Calculated properties

Task: estimate the rev-vdW-DF2 result for the reaction Ta(CH3C(CH2)(CH3)N)* → Ta* + CH3C(CH2)(CH3)N* on N-terminated ε-TaN(10-11) (remark: this method missed its lab check).
Answer: forward barrier E_a,fwd, referenced to the adsorbed reactant 1.16 eV

Q: What does rev-vdW-DF2 give for the elementary step SiCl₃* → SiCl₂* + Cl* at the Ni/Si-terminated (111) surface of NiSi (remark: this method missed its lab check)?
A: The forward barrier E_a,fwd, referenced to the adsorbed reactant is 0.15 eV.

Q: What does r²SCAN+rVV10//rev-vdW-DF2 give for the reaction Ru(cyclo[C(CH(CH2)(CH3))CHCHC(CH3)CHCH])* → Ru* + cyclo[C(CH(CH2)(CH3))CHCHC(CH3)CHCH]* on Ru(10-15) (remark: the same calculation in rev-vdW-DF2 missed its lab check; the barrier may be far too high, as the path may not begin at the reactant's lowest pose)?
A: The forward barrier E_a,fwd, referenced to the adsorbed reactant is 1.01 eV.

Q: What does optB88-vdW//rev-vdW-DF2 give for CH₂CHC(O)CCHC(ads) → CHCHC(O)CCHC(ads) + H(ads) on the Mo(110) surface (remark: the same calculation in rev-vdW-DF2 missed its lab check)?
A: The forward barrier E_a,fwd, referenced to the adsorbed reactant is 0.62 eV.